crystal, space group, theory, largest spin moment on one atom [μB]
Cd2 Co1 Ga2, I4₁/amd, GGA-PBE, 0.000